Compound; Symmetry; Method; Result
TlPdNpTe3; P21/m; r2SCAN+rVV10; modulus of the Np atomic spin moment with SO coupling 3.38 Bohr magnetons
Sc₂RhAl; Fm3̄m, cubic; r²SCAN; "Fermi-level DOS projected onto Sc 3d orbitals (per eV per Sc atom) 0.49; Fermi-level DOS projected onto Rh 4d orbitals (per eV per Rh atom) 0.44; Fermi-level DOS projected onto Al 3p orbitals (per eV per Al atom) 0.32"